Computed values

hexagonal SrMgAg2 (space group No. 194)
functional: DFT-r2SCAN
absorptive part of the interband relative permittivity at 3 eV: 2.9
absorptive part of the interband relative permittivity at 5 eV: 3.5

MgNiAl (space group Imma)
functional: DFT-r2SCAN
wavelength of the dip in R(λ): 440 nm
minimum reflectance of the dip: 52 %

TaNb2As (space group I-4)
functional: DFT-r2SCAN
ρλ figure of merit along the worst transport axis: 39.3 ×10⁻¹⁶ Ω m²

LiCo(PO4)F (space group P-1)
functional: r²SCAN+U
electron band mass: 6.10 m0

rhombohedral Sn2PSe (space group No. 166)
functional: DFT-r2SCAN
barycentre of the filled part of the Se 4p band referenced to the Fermi energy: -3.39 eV

cubic BaLaPd4 (space group No. 216)
functional: DFT-r2SCAN
volume: 20.6 A^3/atom

triclinic BaSbS2F (space group No. 2)
functional: DFT-HSE06
calculated energy gap: 2.48 eV

C14H8N2O8 (space group Aea2)
functional: r²SCAN+rVV10
volume: 9.8 A^3/atom